Calculated properties

- ZnGeAs2 (No. 115): PET-OMat-S (machine-learned potential) enthalpy of formation -0.14 eV atom⁻¹ [experimental value: ZnGeAs2 (I-42d): formation enthalpy -0.19 eV/atom]
- Cr3HfC2N2 (No. 12): HSE enthalpy of formation 0.07 eV atom⁻¹
- BiPTe3 (R3m): RPA@r2SCAN enthalpy of formation 0.03 eV atom⁻¹
- BiSc2SbO6 (No. 146): GGA-PBEsol enthalpy of formation -2.42 eV atom⁻¹
- AlFeSc2C (No. 123): MACE-MPA-0 (machine-learned potential) enthalpy of formation -0.47 eV atom⁻¹
- SnLa2SrO6 (No. 148): HSE enthalpy of formation -2.89 eV atom⁻¹
- CdSnSeTe (No. 160): r²SCAN (remark: doubtful: it includes the strain energy of another functional's geometry) enthalpy of formation -0.42 eV atom⁻¹
- AlAgTe2 (No. 38): r²SCAN enthalpy of formation -0.33 eV atom⁻¹
- Ba2SnO2S2 (P21/m): GGA-PBEsol enthalpy of formation -1.91 eV atom⁻¹
- Ag3TlZrS4 (P-43m): BEEF-vdW enthalpy of formation -0.67 eV atom⁻¹
- HgMgBeSe3 (No. 8): r²SCAN enthalpy of formation -0.84 eV atom⁻¹
- AgRbSiH6 (No. 149): HSE enthalpy of formation 0.10 eV atom⁻¹